Computed values

Ta3Ir2Si3 [Cmcm] by GGA-PBE => cell volume per atom 15.2 Å³ per atom